DFT results

We ran isotropic Eliashberg theory in r2SCAN on Li5Sr3Ag2 in P4/mbm and found that its superconducting critical temperature Tc (isotropic Migdal–Eliashberg, r2SCAN, with any spin–orbit coupling correction) is 0.0 K. When Nb6GaC4 in Cmcm is calculated with r2SCAN, from the optical spectrum, the plasma frequency of the Drude term is 3.03 eV. When Y4As3 in R-3m is calculated with r2SCAN+D4, the computed energy gap is 0.0 eV. We ran strained cells' levels (r2SCAN, without spin-orbit coupling) on Cd4ZnSe5 in I-4 (temperature: 900, bands: hse06, carriers: electrons, doping: 19) and found that its conduction-band deformation potential is 4.4 eV.